Crystal  Space group  Theory  Remark  Result
ThNiSi  I4_1md  r²SCAN  -  superconducting gap Δ 0.35 meV; superconducting gap spread 22 %; λL 82 nm; coherence length ξ 110 nm; phonon-enhanced Sommerfeld coefficient 9.0 mJ/(K² mol of formula units); spin-summed Fermi-level DOS 0.79 per eV per atom
BaBAsO5  P3_121  r²SCAN  signs depend on the cell's orientation  41 component of the linear electro-optic tensor r -0.62 pm/V; 11 component of the linear electro-optic tensor r 0.37 pm/V